Simulation summary

crystal, symmetry, system, method, remark, result
gas-phase dissociative ionization e⁻ + SnMeEt → SnMe + C2H5⁺ + 2 e⁻, -, -, B2GP-PLYP-D3(BJ)//ωB97X-D3(BJ), not checked against measurements, thermodynamic threshold energy at 0 K 10.24 eV
bare Mo(110), -, "MoO2Cl2 adsorbed on a full inhibitor layer of butanal (bound by butanal → C4H7O* + ½ H2; 5.9 per nm²), less one molecule per cell,, 1.54 nm² cell", r2SCAN+rVV10, "not checked against measurements; the adsorbed precursor is ionized, so this holds only at about one per cell", E_ads of the molecule (negative = bound) -0.82 eV
gaseous RuF3⁺, -, "triplet, cation of: ruthenium trifluoride", B2GP-PLYP-D3(BJ)//ωB97X-D3(BJ), "the singlet is spin-contaminated, so the true gap is probably about twice this; a ground state's spin is unsure", singlet energy relative to the triplet (without ZPE) 0.36 eV
"amorphous Si3N4, surface groups: 4.3 NH2/nm² + 4.3 NH/nm²", -, "reaction [C2H2N3]* + Mo(CO)6 → [C2H2N3]Mo(CO)5* + CO at a full inhibitor layer of 1,2,4-triazole (bound by triazole + NH2* → C2H2N3* + NH3; 3.4 per nm²), surface cell area 1.16 nm², p = 10 Pa", transition-state theory on HSE06-D3(BJ)//r2SCAN+rVV10, not checked against measurements; its edge-sharing tetrahedra may be unusually reactive; one patch of a glass that a learned potential made; the slab has a lower form; with estimated vibrations, "log₁₀ of the net reaction rate per surface site (s⁻¹) at 150 °C, side reactions ignored -7.8; log₁₀ of the net reaction rate per surface site (s⁻¹) at 250 °C, side reactions ignored -6.2; log₁₀ of the net reaction rate per surface site (s⁻¹) at 350 °C, side reactions ignored -5.1"
wurtzite GaN, -, "pair made of the Ga vacancy and an Al dopant on a Ga site, charge -2, spin 1/2, about C1 symmetry, nucleus: Ga with 4 N at 1.92 to 1.95 Å, 1.93 Å from the atom with the most spin", HSE, the isotropic part lacks core polarization, gallium-69 hyperfine parameter along the principal axis of weakest coupling -90.6 MHz; gallium-69 hyperfine parameter along the principal axis of second-strongest coupling -98.5 MHz; gallium-69 hyperfine parameter along the principal axis of strongest coupling -102 MHz
hydrolytic cleavage of the silicon–nitrogen bond of the SiBN model compound Si(NH2)3-NHBH2 by H3O⁺ in aqueous acid, -, "associative attack at 1 molar etchant, with 3 more water molecules included explicitly", r2SCAN-D4/SMD//B3LYP-D4, "this method missed its lab check; probably overstates the barrier, as another protonated group would leave first; ωB97M-V's Si-N barriers are far below those from measured etch rates", ΔG‡ at 25 °C (maximum rise in G from the reactants or any prior minimum) 107.4 kJ mol⁻¹; log10 of the reaction rate per bond in 1/s from the Eyring equation at 25 °C with 1 M etchant -6.0
clean Cu(111), -, "Cl atom (bonded to 3 Cu of the surface; one of 2 alike) of reacted SOCl2 (split into OS (on Cu) and 2 × Cl (on Cu)), coverage = 1.14/nm2", PBEsol ΔSCF on r2SCAN+rVV10 geometries, not checked against measurements; other products may be lower, Cl 2p3/2 CLS vs. S-bonded Cl in gas-phase SOCl2 (WF of the adsorbate-free surface added) -3.16 eV
a-In–Ga–Zn–O with cation ratio In:Ga:Zn = 2:1:3, -, "Zn atom (neighbours O at 1.92 and 1.92 Å; H at 1.55 Å; nearest metal Zn at 2.90 Å; 1.55 Å from the defect) at an O vacancy holding two H (charge 0; as two H on metals; the missing O was bonded to 1 In and 2 Zn; nearest metals Zn at 2.2 Å, In at 2.2 Å, Zn at 2.4 Å, In at 2.9 Å and Zn at 3.2 Å)", r²SCAN, not checked against measurements; a learned potential made the glass; with the core hole its sign may differ, "initial-state Zn 1s binding energy relative to the average for zinc in the defect-free film 1.40 eV; initial-state contribution to the Zn 1s binding energy shift, referenced to the same atom with no defect present 0.46 eV"
otherwise clean Si(001)-2x1 strained in plane by −3.0%, -, "reaction SiH2Cl* → SiH2* + Cl* (decomposition of an adsorbed fragment; the group's Cl moves to a surface Si atom that is three or more bonds from its site, and its Si atom bonds to a surface Si atom that is two bonds from its site) at the two atoms of one dimer (Si-SiH2Cl and Si-Cl), in-plane supercell area 2.22 nm²", r2SCAN+rVV10, not checked against measurements, reaction energy for forming the product at the most favourable site found -0.89 eV
fluorosilicate glass (SiOF) with 7% F (modelled as Si36F8O68), -, "reaction Si-F + HCl → Si-Cl + HF of one molecule with one Si-F bond, at one 1.58 Å bond picked as typical, with the attacked Si bonded to F at 1.58, O at 1.60, O at 1.60 and O at 1.63 Å, and the leaving F to 1 Si, at the transition state", r2SCAN+rVV10, the glass is a bond-switching model, QTAIM charge of the attacked Si center 3.22 e; Bader charge of the leaving fluorine -0.78 e; Bader charge q of the Cl from the incoming molecule -0.57 e; q_Bader(transferred H) 0.58 e
gaseous GeCl(OiPr)3, -, -, PBE0-D3(BJ), -, r(Ge-Cl) between the central atom and the ligand 2.155 Å; r(Ge-O) between the central atom and the ligand 1.739 Å; intrinsic atomic orbital (IAO) charge of the central Ge atom 1.50 e; Bader partial charge on the Ge centre 2.38 e
a-InGaZnO4 cooled at a rate of 3 × 10¹² K/s, -, "In atom (neighbours O at 2.08, 2.08, 2.18, 2.18 and 2.25 Å; nearest metal Zn at 2.96 Å; 3.48 Å from the defect) at an O vacancy (charge +2; the missing O was bonded to 2 In and 1 Ga; nearest metals In at 2.5 Å, In at 2.6 Å, Ga at 2.6 Å, Ga at 3.2 Å and Zn at 3.2 Å)", r²SCAN, "such values missed their lab check, which had only other elements; a learned potential made the glass", quadrupole coupling constant C_Q of ¹¹⁵In -308 MHz; asymmetry parameter of the nuclear quadrupole interaction 0.87
Au, Fm-3m, single vacancy, RPBE + defect scattering theory, -, residual resistivity per atomic percent in the dilute limit 2.00 μΩ cm per at.%
W at the coincidence-site-lattice interface Ru(0001)/β-Si3N4(0001), -, "one solute atom per 1.58 nm², with Si3N4 strained 2.6% and 2.6% to fit a 25:3 surface-cell match at 30° rotation", RPBE, "not checked against measurements; an idealized interface, with no sites tried inside the Si3N4", "E_seg,min (from a bulk Ru substitutional site, negative if bound) -0.47 eV"
GaAs, F-43m, "shifted antiphase boundary on (110), after sliding sideways from the ideal structure, repeated every 30 Å", HSE06 on r2SCAN geometries, not checked against measurements; a shift away from the gap comes only from the repetition, calculated band-gap shrinkage 0.135 eV; VBM shift relative to the perfect crystal 0.159 eV; ΔE_c relative to the perfect crystal (positive = higher in energy) 0.024 eV
InP, F-43m, "Mg substituting for In at the (111) coherent twin boundary, rotational twin, q = -1, referenced to the corresponding bulk site on the polar fault's low-energy side", HSE06 on r2SCAN geometries (VASP), not checked against measurements; uncertain by about 0.005 eV from the potential step across the fault, "segregation energy E_seg (negative if favourable) in locally hexagonal stacking, 1.3 Å from the fault centre on the anion-face side -0.002 eV; segregation energy in a cubic-stacked layer 2.1 Å from the fault centre towards the cation face 0.011 eV; relative defect energy ΔE at a cubic (k) site 4.7 Å from the fault mid-plane towards the anion-polar face -0.003 eV"
single Bi atom on freestanding pristine monolayer 1H-TaS2, -, -, r2SCAN+rVV10 on rev-vdW-DF2 geometries, "this method missed its lab check; noisy, as this method makes the sheet falsely magnetic", "E_sheet + E_free atom − E_sheet+atom at the most stable site 1.63 eV; energy at the penetration transition state, referenced to the free atom 4.31 eV"
amorphous In-Ga-O with In:Ga = 2:1, -, "O atom (bonded to 3 In and 1 Ga; 3.04 Å from the defect) at interstitial H (charge -1; as H on metal; nearest metals In at 1.8 Å, In at 2.2 Å, In at 2.5 Å, In at 3.0 Å and In at 3.2 Å)", LAK on r2SCAN geometries, such values missed their lab check; a learned potential made the glass; usually not the lowest form at this charge; includes a lasting rearrangement of the glass, ¹⁷O C_Q 2.85 MHz
superlattice built from repeated rutile TiO2/GeO2 (001) bilayers, -, "1/1 cation-layer stacking, stress-free", LDA, not checked against measurements, energy with respect to 0.5 rutile TiO2 + 0.5 rutile GeO2 12.3 meV per formula unit
a-In–Ga–Zn–O with cation ratio In:Ga:Zn = 2:2:1, -, "O atom (bonded to 3 Ga; 3.88 Å from the defect) at interstitial H (charge +1; as a hydroxyl; nearest metals Ga at 2.4 Å, Ga at 2.4 Å, In at 2.9 Å, In at 3.1 Å and Ga at 3.1 Å)", r²SCAN, "not checked against measurements; a learned potential made the glass; without the cell's charged background, about 0.2 eV higher per unit of positive charge; with the core hole its sign may differ", "initial-state O 1s binding energy relative to the average for oxygen in the defect-free film 0.35 eV; initial-state contribution to the O 1s binding energy shift, referenced to the same atom with no defect present 0.04 eV"
bixbyite In2O3, -, "Br dopant on an O site, minimum-energy configuration at every charge state", r²SCAN, not checked against measurements, "minimum principal component of the elastic dipole tensor, charge state +1, Fermi level at the valence band maximum (positive for expansion) 12.3 eV; intermediate principal component of the defect elastic dipole in charge state +1, Fermi energy at the valence-band maximum, positive for a defect that expands the host 15.3 eV; largest principal elastic dipole component, q = +1, Fermi level referenced to and set at the VBM (positive sign for lattice dilation) 24.8 eV"
bare anatase TiO2(101), -, "ordered monolayer of the amine C18H39N (R-NH2 → RNH2*, R = octadecyl), 3.45 molecules per nm², 2 per cell", optB88-vdW on rev-vdW-DF2 geometries, not checked against measurements, monolayer formation energy per molecule from the uncoated substrate and the vapor (negative values favorable) -3.32 eV
gaseous ReCp(vtms)(CO)2, -, vtms: vinyltrimethylsilane, PBE0-D3(BJ), -, dipole moment 3.97 D; HOMO eigenvalue -6.16 eV; calculated E_LUMO − E_HOMO 5.61 eV; ZPE correction to the electronic energy 679.0 kJ mol⁻¹; S° at T = 298 K 593 J/(mol K); harmonic frequency of the mode with the highest IR intensity 2017 cm^-1
unsupported 5-cation-layer ZrO2 (-111) slab cleaved from the monoclinic P21/c phase, -, "surface oxygen replaced by fluorine (2 F per O), 4 O exchanged per side per 44 Å²", r2SCAN+rVV10, not checked against measurements, "surface formation energy (mean of both faces, relative to the crystal and free HF and H2O at 0 K) -1.14 J m⁻²; energy above the monoclinic bulk (space group P21/c), with HF and H2O referenced to the free molecules at 0 K -315.6 meV per cation; reaction energy relative to the bare film per O replaced by 2 F, consuming HF and releasing H2O (negative if favorable) -1.733 eV; magnitude of the vacuum-level offset between the two faces 0.00 eV; Δ(E_vac − E_VBM) relative to the bare film (bulk VBM, mean of the two faces) 2.60 eV"